compound  system  method  remark  oxygen-17 quadrupolar coupling C_Q [MHz]  asymmetry ηQ of the quadrupole coupling tensor
melt-quenched amorphous InGaZnO₄ (quench rate 270 K/ps)  O atom (bonded to 1 In and 2 Ga; 2.58 Å from the defect) at an O vacancy (charge 0; the missing O was bonded to 1 In, 2 Ga and 1 Zn; nearest metals Ga at 1.5 Å, Zn at 1.7 Å, Ga at 2.4 Å, In at 2.5 Å and In at 3.5 Å)  DFT (r2SCAN)  such values missed their lab check; a learned potential made the glass  5.39  0.78